crystal & symmetry & system & functional & average outward displacement of the defect's nearest neighbors [Å] & maximum change in position of a host atom [Å] \\
\hline
BiScSb2Te6 & #8 & neutral Sb vacancy defect (Vac_Sb) (site 2 of 2), 30 atoms per supercell & r2SCAN+D3(BJ) & -0.004 & 0.179 \\